With rev-vdW-DF2//r²SCAN+rVV10, we obtain for the reaction NH2(surface) + 1/2 Cl2(g) → Cl(surface) + 1/2 N2(g) + H2(g) on GaN(0001) with a mixed termination of 75% Ga–NH$_2$ and 25% Ga–NH$_3$, after Cl replaces 1.0 × 10¹⁴ NH$_2$ per cm² (1.05 nm² supercell) (remark: not checked against measurements; the polar slab has an unscreened field) a coverage-averaged reaction energy, 0 → this coverage of -1.31 eV.

Calculations on the reaction 1/2 F2(g) → F(surface) on initially bare 4H-SiC(11-20), after adsorbing 7.5 F per nm² (1.07 nm² cell) with r²SCAN+rVV10 (remark: this method missed its lab check on metals) yield a coverage-averaged reaction energy, 0 → this coverage of -4.74 eV and an average reaction energy from 3.7 per nm² to this coverage of -4.72 eV.